Calculated properties

Task: estimate the HSE06 result for MoSi<sub>2</sub>(110) film on Si(001) substrate, Pt on the Mo site at the interface (1.12×10¹⁴ per cm²) (remark: another sort of site lies lower; an idealized interface; the same calculation in r2SCAN failed its lab check).
Answer: segregation energy (from the interior of MoSi2) -2.00 eV and shift of the electron barrier (doped less clean) -0.07 eV

Q: What does r2SCAN+rVV10 with HSE06 band edges give for the orthorhombic YF<sub>3</sub>(101)/X<sub>1</sub>-La<sub>2</sub>SiO<sub>5</sub>(100) heterojunction?
A: The valence offset (film less substrate) is -3.31 eV and the conduction offset (film less substrate) is 0.76 eV.

Q: What does r2SCAN+rVV10 give for the tetragonal LaOF(001)/fcc Pd(100) interface (remark: an idealized interface; this method failed its lab check)?
A: The inverse interface capacitance with relaxed ions is -0.2 m²/F and the added equivalent oxide thickness with relaxed ions is -0.1 Å.

Q: What does a dielectric-dependent hybrid+SOC give for the K<sub>0.5</sub>Na<sub>0.5</sub>Ta<sub>0.5</sub>Sb<sub>0.5</sub>O<sub>3</sub>/LaAl<sub>x</sub>Y<sub>1−x</sub>O<sub>3</sub> (x = 0.5) heterojunction, coherently strained to (001)-oriented K<sub>0.5</sub>Na<sub>0.5</sub>Ta<sub>0.5</sub>Sb<sub>0.5</sub>O<sub>3</sub> (remark: this method failed a lab check: barrier for electrons)?
A: The electron barrier from the first layer into the second is 1.875 eV.

Task: estimate the r2SCAN+rVV10 with HSE06 band edges result for monolayer WSeS stacked on monolayer PtTeS (remark: this method failed a lab check: barrier for holes).
Answer: hole barrier from the lower sheet into the upper -0.518 eV

Task: estimate the r2SCAN+rVV10 result for bilayer CaMgP2Se6.
Answer: normal stiffness 40.3 GPa/nm, shear stiffness 12.3 GPa/nm and gap between the layers' outermost nuclei 3.295 Å

Q: What does r2SCAN+rVV10 give for NiAl(110) on BaO(001) (rock salt structure)?
A: The spacing is 2.52 Å.

Task: estimate the r2SCAN+rVV10 result for monolayer WS2 on NiSi2(111).
Answer: unrelaxed work of separation 0.350 J/m², spacing 3.168 Å, work function of the contact 4.660 eV and change of vacuum level on adding the sheet -0.049 eV

Q: What does r2SCAN+rVV10 give for the orthorhombic PtGeSe(010)/hexagonal SrCuAs(10-10) interface?
A: The work of separation is 1.05 J/m², the shortest distance across is 2.37 Å and the interface dipole is 1.45 eV.

Q: What does r2SCAN with HSE06 band edges give for Hf<sub>2</sub>Si on top of Si(111), with interfacial Sb (remark: this method failed its lab check)?
A: The electron barrier is 0.38 eV and the hole barrier is 0.74 eV.

Task: estimate the r2SCAN with HSE06 band edges result for Ti2AlN on Ge(110) (remark: this method failed its lab check).
Answer: electron barrier 0.31 eV and hole barrier 0.35 eV

Task: estimate the r2SCAN with HSE06 band edges result for LaGa<sub>2</sub> on top of AlGaAs<sub>2</sub>(001) (remark: this method failed its lab check).
Answer: electron barrier 0.63 eV and hole barrier 1.11 eV

Q: What does r2SCAN with HSE06 band edges give for RhSi on top of H-terminated diamond(111) (remark: this method failed its lab check)?
A: The electron barrier is 4.71 eV and the hole barrier is 0.59 eV.

Q: What does HSE06 give for interstitial hydrogen segregated at the NiSi<sub>2</sub>(001)/Si(001) interface (1.69×10¹⁴ per cm²) (remark: another sort of site lies lower; an idealized interface; the same calculation in r2SCAN failed its lab check)?
A: The energy relative to the main interface site (as an interstitial, in the interior of Si) is 1.49 eV, the energy relative to the main interface site (as an interstitial, in the interface) is 0.00 eV and the energy relative to the main interface site (as an interstitial, in the interior of NiSi2) is 1.43 eV.

Task: estimate the r2SCAN+rVV10 with HSE06 band edges result for a film of In(101) on spinel-structured MgGa<sub>2</sub>O<sub>4</sub>(001).
Answer: electron barrier 0.96 eV

Task: estimate the r2SCAN+rVV10 result for monolayer In2Se3-tet stacked on monolayer SnSb<sub>2</sub>Te<sub>4</sub>.
Answer: binding energy 13.29 meV/Å², spacing 3.59 Å and interface dipole 0.008 eV

Task: estimate the r2SCAN with HSE06 band edges result for MgCu<sub>2</sub> on top of AlGaN<sub>2</sub>(10-10) (remark: this method failed its lab check).
Answer: electron barrier 2.55 eV and hole barrier 1.63 eV

Task: estimate the r²SCAN result for the interface between largely disordered HfPb and amorphous Al<sub>2</sub>O<sub>3</sub>, with 4.5 O/nm² at the interface (remark: a learned potential made the glass).
Answer: work function of the parted electrode 4.355 eV

Q: What does r2SCAN+rVV10 give for I4/mmm Mn3Ga(112) on P42/mnm NiF2(101) (remark: this method failed a lab check: work of separation)?
A: The work of separation is 1.42 J/m².

Q: What does r2SCAN+rVV10 give for the α-Ga(001)/orthorhombic La<sub>2</sub>TiO<sub>5</sub>(001) interface (remark: this method failed a lab check: work of separation)?
A: The work of separation is 1.04 J/m².

Task: estimate the r2SCAN+rVV10 with HSE06 band edges result for a cubic Mo<sub>3</sub>Ge(110) contact to tetragonal InGaSb<sub>2</sub>(112) [zincblende (110)] (remark: this method failed a lab check: a barrier's change between two metals on one substrate).
Answer: electron barrier -0.07 eV and hole barrier 0.18 eV

Q: What does r2SCAN+rVV10 give for the hexagonal Ta<sub>2</sub>AlC(0001)/orthorhombic ZrGeTe<sub>4</sub>(010) interface?
A: The shortest distance across is 2.65 Å and the interface dipole is 0.75 eV.

Task: estimate the r2SCAN+rVV10 result for the oP<sub>10</sub>-CrB<sub>4</sub>(001)/monoclinic Ta<sub>2</sub>O<sub>5</sub>(100) interface.
Answer: shortest distance across 1.48 Å and interface dipole -0.14 eV

Q: What does r2SCAN+rVV10 with HSE06 band edges give for F-43m ZnS(110) on R-3m CsICl2(01-12)?
A: The valence offset (film less substrate) is 0.73 eV and the conduction offset (film less substrate) is 0.93 eV.

Q: What does dielectric-dependent PBE0 give for amorphous Al2Hf2O7 on GaN (remark: a learned potential made the glass)?
A: The computed insulator gap is 6.642 eV.

Task: estimate the r2SCAN+rVV10 result for monolayer WTe<sub>2</sub> stacked on monolayer MoSe<sub>2</sub>.
Answer: binding energy 17.48 meV/Å², spacing 3.691 Å and interface dipole -0.099 eV

Task: estimate the r2SCAN+rVV10 result for the orthorhombic Y<sub>3</sub>Ge<sub>5</sub>(010)/TiO<sub>2</sub>(100) [P4<sub>2</sub>/mnm] interface (remark: this method failed a lab check: work of separation).
Answer: work of separation 1.31 J/m²

Q: What does r2SCAN+rVV10 give for R32 Ni3Se2(01-12) on R-3c GaF3(10-14)?
A: The shortest distance across is 1.95 Å and the interface dipole is -2.22 eV.

Q: What does r2SCAN+rVV10 give for Fm-3m ErSb(100) on P-3m1 HfS2(0001)?
A: The shortest distance across is 2.94 Å and the interface dipole is -1.07 eV.

Task: estimate the HSE06 result for aluminum contact on germanium, Al(001)/Ge(001), with gallium replacing germanium at the interface (1.55×10¹⁴ per cm²) (remark: an idealized interface; the same calculation in r2SCAN failed its lab check).
Answer: shift of the electron barrier (doped less clean) 0.12 eV

Q: What does HSE06 with r2SCAN's spin-orbit shift give for In2Se3-tet on GaSe?
A: The computed lower sheet's gap is 2.983 eV and the computed upper sheet's gap is 1.504 eV.

Task: estimate the r²SCAN result for Si(111)/NiSi<sub>2</sub>(111) heterointerface of type B with Sn atoms occupying Si sites (1.95×10¹⁴ per cm²) (remark: an idealized interface; this method failed its lab check).
Answer: energy relative to the main interface site (in place of Si, in the interior of Si) 0.26 eV, energy relative to the main interface site (in place of Si, in the sixth atomic layer of Si) 0.26 eV, energy relative to the main interface site (in place of Si, in the third atomic layer of Si) 0.24 eV, energy relative to the main interface site (in place of Si, in the second atomic layer of Si) 0.23 eV, energy relative to the main interface site (in place of Si, in the first atomic layer of Si) 0.22 eV and energy relative to the main interface site (in place of Si, in the first atomic layer of NiSi2) 0.00 eV